First-principles data

We ran a mean-field microkinetic model on rev-vdW-DF2 (worse than guessing on published processes) on thermal-mode ALD Rh on Rh(111) (precursor: RhCl3, co-reactant: HCOOH) (doses: 10 Pa for 2 s then 100 Pa for 10 s, with 5 s purges) (remark: this model missed its lab check; rests on which adsorbates are assumed to crowd each other; near this end, growth may be false, as a reactant would probably just condense) and found that its lowest deposition temperature within the ALD window, scanned from 50 to 400 °C is 200 °C and its atomic layer deposition window, upper temperature (scanned 50–400 °C) is 275 °C.

When thermal-mode ALD Ru on Ru(0001) (precursor: RuCl4, co-reactant: HCHO) (doses: 10 Pa for 2 s then 100 Pa for 10 s, with 5 s purges) is calculated with a mean-field microkinetic model on RPBE//rev-vdW-DF2 (worse than guessing on published processes) (remark: this model missed its lab check), the lowest deposition temperature within the ALD window, scanned from 50 to 400 °C is 250 °C and the atomic layer deposition window, upper temperature (scanned 50–400 °C) is 350 °C.